* rhombohedral AlFeLa2O6 in R-3, #148: PBEsol (remark: doubtful: it includes the strain energy of another functional's geometry) formation energy -2.87 eV/atom
* Li2MgHg in Fm-3m: PBE formation energy -0.27 eV/atom
* monoclinic Pt2Pd2GeSi3 in Pm, #6: PBEsol (remark: doubtful: it includes the strain energy of another functional's geometry) formation energy -0.64 eV/atom
* SrRuNO2 in P4/mmm: PBE formation energy -1.20 eV/atom
* GeSSe, ultrathin sheet: MACE-MPA-0 (machine-learned potential) formation energy -0.13 eV/atom
* MgPbSSe in R3m: rSCAN (remark: doubtful: it includes the strain energy of another functional's geometry) formation energy -1.05 eV/atom
* Pb2TiZrO6 in P4/mmm: PBE formation energy -2.34 eV/atom
* rhombohedral ordered ZnS0.2Te0.8 in R3m, #160: PBEsol formation energy -0.44 eV/atom
* Pb2BiTaO6 in Pmm2: r2SCAN+rVV10 (remark: doubtful: it includes the strain energy of another functional's geometry) formation energy -1.89 eV/atom
* rhombohedral AgW in R-3m, #166: PET-OMat-S (machine-learned potential) formation energy 0.61 eV/atom
* tetragonal In2Au in I4/mmm, #139: PBE formation energy -0.10 eV/atom; vs experiment: In2Au (Fm-3m): formation enthalpy -18 kcal/mol (298.15 K)
* orthorhombic NiPd2Si6 in Immm, #71: LDA formation energy -0.34 eV/atom